DFT results

According to transition-state theory on rev-vdW-DF2//r²SCAN+rVV10, the reaction N-H* + Ru(EtCp)2 → N-Ru(EtCp)* + EtCpH (Ru(EtCp)2 = bis(ethylcyclopentadienyl)ruthenium) at a full inhibitor layer of pivalic acid (bound by tBuCOOH + NH2* → C5H9O2* + NH3; 3.4 per nm²), less one molecule per cell, on amorphous Si3N4 with 4.3 NH2 and 4.3 NH per nm² (1.16 nm² cell, gas at 10 Pa) (remark: not checked against measurements; a higher saddle may lie on the way; its edge-sharing tetrahedra may be unusually reactive; one patch of a glass that a learned potential made; the slab has a lower form; with estimated vibrations) has a log10 of the net rate per site in s⁻¹ at 150 °C, for this reaction in the absence of competing ones of -42.0, a log10 of the net rate per site in s⁻¹ at 250 °C, for this reaction in the absence of competing ones of -34.2 and a log10 of the net rate per site in s⁻¹ at 350 °C, for this reaction in the absence of competing ones of -28.9.
At the transition-state theory on optB88-vdW//r²SCAN+rVV10 level, the reaction Ru(tmm)(CO)3 → Ru(tmm)(CO)2* + CO (Ru(tmm)(CO)3 = tricarbonyl(trimethylenemethane)ruthenium) at a full inhibitor layer of butanoic acid (bound by nPrCOOH + OH* → C4H7O2* + H2O; 3.4 per nm²) on amorphous SiO₂ surface with an OH density of 4.1 nm⁻² (A = 1.45 nm², P = 10 Pa) (remark: not checked against measurements; an unconfirmed saddle; one patch of a glass that a learned potential made; the separated products may be too high; the slab has a lower form; with estimated vibrations) shows a log10 of the net rate per site in s⁻¹ at 150 °C, for this reaction in the absence of competing ones of -14.6, a log10 of the net rate per site in s⁻¹ at 250 °C, for this reaction in the absence of competing ones of -12.0 and a log10 of the net rate per site in s⁻¹ at 350 °C, for this reaction in the absence of competing ones of -10.2.
According to transition-state theory on optB88-vdW//r²SCAN+rVV10, the reaction Ru(EtCp)2 → C14H17Ru* + H* (by C-H scission; Ru(EtCp)2 = bis(ethylcyclopentadienyl)ruthenium) at a full inhibitor layer of acetylacetone (enol) (bound by Hacac → C5H7O2* + ½ H2; 2.5 per nm²) on bare Ru(0001) (1.57 nm² cell, gas at 10 Pa) (remark: not checked against measurements; assumes that the H is carried off; from a constrained structure, not a true saddle; the inhibitors move aside, over an unknown barrier; with estimated vibrations) has a log10 of the net rate per site in s⁻¹ at 150 °C, for this reaction in the absence of competing ones of 1.4, a log10 of the net rate per site in s⁻¹ at 250 °C, for this reaction in the absence of competing ones of 0.8 and a log10 of the net rate per site in s⁻¹ at 350 °C, for this reaction in the absence of competing ones of 0.5.
According to transition-state theory on optB88-vdW//r²SCAN+rVV10, the reaction C4H10N* → C4H9N + H* at a full inhibitor layer of butylamine (bound by BuNH2 → C4H10N* + ½ H2; 6.1 per nm²) on bare W(110) (1.48 nm² cell) (remark: r2SCAN+rVV10 missed its lab check on layers' densities and losses; the loss may only thin the layer) has a log10 of the net rate per site in s⁻¹ at 150 °C, for this reaction in the absence of competing ones of 1.0, a log10 of the net rate per site in s⁻¹ at 250 °C, for this reaction in the absence of competing ones of 3.8, a log10 of the net rate per site in s⁻¹ at 350 °C, for this reaction in the absence of competing ones of 5.4 and a log10 of the net rate per site in s⁻¹ at 450 °C, for this reaction in the absence of competing ones of 6.5.
At the transition-state theory on ωB97M-V//r²SCAN+rVV10 level, the reaction O-H* + Hf(NMe2)4 → O-Hf(NMe2)3* + HNMe2 (Hf(NMe2)4 = tetrakis(dimethylamido)hafnium) at a full inhibitor layer of (dimethylamino)trimethylsilane (bound by SiMe3(NMe2) + H* → SiC3H9* + C2H7N; 2.5 per nm²), less one molecule per cell, on amorphous HfO₂ surface with an OH density of 6.7 nm⁻² (A = 1.19 nm², P = 10 Pa) (remark: not checked against measurements; from a constrained structure, not a true saddle; one patch of a glass that a learned potential made; with estimated vibrations) shows a log10 of the net rate per site in s⁻¹ at 150 °C, for this reaction in the absence of competing ones of 4.1, a log10 of the net rate per site in s⁻¹ at 250 °C, for this reaction in the absence of competing ones of 4.1 and a log10 of the net rate per site in s⁻¹ at 350 °C, for this reaction in the absence of competing ones of 4.0.
At the transition-state theory on rev-vdW-DF2//r²SCAN+rVV10 level, the reaction O-H* + MoF6 → O-MoF5* + HF at a full inhibitor layer of (dimethylamino)trimethylsilane (bound by SiMe3(NMe2) + H* → SiC3H9* + C2H7N; 2.7 per nm²), less one molecule per cell, on amorphous Al₂O₃ surface with an OH density of 7.2 nm⁻² (A = 1.11 nm², P = 10 Pa) (remark: not checked against measurements; one patch of a glass that a learned potential made; the slab has a lower form; with estimated vibrations) shows a log10 of the net rate per site in s⁻¹ at 250 °C, for this reaction in the absence of competing ones of 0.1, a log10 of the net rate per site in s⁻¹ at 400 °C, for this reaction in the absence of competing ones of -0.1 and a log10 of the net rate per site in s⁻¹ at 550 °C, for this reaction in the absence of competing ones of -0.2.
At the transition-state theory on r²SCAN+rVV10 level, the reaction [CH3O]* + Ru(dmbd)(CO)3 → [CH3O]Ru(dmbd)(CO)2* + CO (Ru(dmbd)(CO)3 = tricarbonyl(2,3-dimethylbutadiene)ruthenium) at a full inhibitor layer of trimethoxy(propyl)silane (bound by Si(nPr)(OMe)3 → SiC5H13O2* + CH3O*; 1.7 per nm²), less one molecule per cell, on clean TiN (100) facet (A = 1.78 nm², P = 10 Pa) (remark: not checked against measurements; a spectator ligand has slipped on or left its metal; from a constrained structure, not a true saddle; its electronic state is in doubt; the constraint may raise the top; with estimated vibrations) shows a log10 of the net rate per site in s⁻¹ at 150 °C, for this reaction in the absence of competing ones of -19.8, a log10 of the net rate per site in s⁻¹ at 250 °C, for this reaction in the absence of competing ones of -13.7 and a log10 of the net rate per site in s⁻¹ at 350 °C, for this reaction in the absence of competing ones of -11.6.